First-principles data

Compound; Symmetry; Case; Functional; Magnetic moment [μB/atom]
MnSrCO2; Pmmm; +1% uniaxial deformation along [100]; GGA-PBE; 0.00